Simulation summary

[DFT (LDA)] α-trititanium pentaoxide: N(E) within ~0.4 eV of E_F = 0.623 states/eV per atom
[PBE+D2] GeSi3 (R-3): N(E) within ~0.4 eV of E_F = 0.138 states/eV per atom
[DFT-PBE] TaNbN2 (Amm2), neutral nitrogen vacancy, (11-20)-oriented, in-plane biaxial strain of +3%, supercell size 32 atoms: N(E) within ~0.4 eV of E_F = 0.273 states/eV per atom
[rev-vdW-DF2] PtTe (R-3m), neutral tellurium vacancy, simulation box of 28 atoms: N(E) within ~0.4 eV of E_F = 0.501 states/eV per atom
[DFT-PBE] WMoSi2 (P-6m2), neutral Mo-on-W antisite, 36-atom cell: N(E) within ~0.4 eV of E_F = 0.390 states/eV per atom
[PW91] Hf2TiN3 (Immm): N(E) within ~0.4 eV of E_F = 0.371 states/eV per atom
[DFT-PBEsol] RhPt (R-3m), nickel-for-platinum substitution, doped with 6.25% nickel: N(E) within ~0.4 eV of E_F = 1.564 states/eV per atom
[rev-vdW-DF2] YAgMg (P31m), neutral Y vacancy, 27-atom cell: N(E) within ~0.4 eV of E_F = 0.799 states/eV per atom